Crystal, Symmetry, Functional, Remark, Result
Nb4O8Sr, No. 8, r²SCAN, -, C46 -12.7 GPa
SrCuAs2, Cmcm, r²SCAN, -, C44 29.2 GPa; C55 15.4 GPa; C66 45.6 GPa
ordered BaTe0.75S0.25, No. 13, r2SCAN+rVV10, -, C46 11.0 GPa
Ti2Y, No. 63, r²SCAN, -, C44 27.6 GPa; C55 42.2 GPa; C66 38.3 GPa
Sr4Pd3Sn, Pmm2, r²SCAN, -, C11 47.0 GPa; C12 30.8 GPa; C13 27.4 GPa; C22 56.4 GPa; C23 31.1 GPa; C33 51.0 GPa
Mg2Pd9Ta, No. 123, r²SCAN, -, C11 213 GPa; C12 149 GPa; C13 131 GPa; C33 199 GPa; C44 87.7 GPa; C66 95.1 GPa
Au2Sr5, No. 15, r²SCAN, elastically unstable, C44 14.9 GPa; C55 13.7 GPa; C66 -0.6 GPa; C15 -1.5 GPa; C25 -1.0 GPa; C35 -1.7 GPa
AgO2Pd, No. 10, r²SCAN, -, C46 -16.0 GPa
BiPd2Sr2, No. 71, r2SCAN+rVV10, -, C11 105 GPa; C12 72.0 GPa; C13 33.3 GPa; C22 77.5 GPa; C23 32.4 GPa; C33 96.1 GPa
Ni5Zn3, No. 65, r²SCAN, -, C11 205 GPa; C12 168 GPa; C13 166 GPa; C22 243 GPa; C23 131 GPa; C33 247 GPa
Ca2FeO6W, No. 1, r2SCAN+U, -, C24 7.8 GPa; C25 5.8 GPa; C26 -7.1 GPa; C34 -7.8 GPa; C35 15.0 GPa; C36 -9.6 GPa
Ca2NPZn, No. 11, r²SCAN, -, C46 7.0 GPa